formula	symmetry	method	atomic volume [Å3/atom]
orthorhombic Al9Rh2Y3	Immm	DFT (r2SCAN)	18.2
K3NaAg2Sb2	Pm	r2SCAN+rVV10	31.5
cubic Cs2AgCmBr6	Fm-3m	r2SCAN+rVV10	35.7
tetragonal Pt6TaY	P4/mmm	DFT (r2SCAN)	16.4